r2SCAN+rVV10 run on Re/θ-TaN(0001) (single adatom, clean Ta-terminated surface) (remark: this method missed its lab check on metal adatoms; the program warned about an electronic state; the slab's magnetism may be an artefact) finished: Eb of the adatom relative to the free atom (negative = bound) = -6.946 eV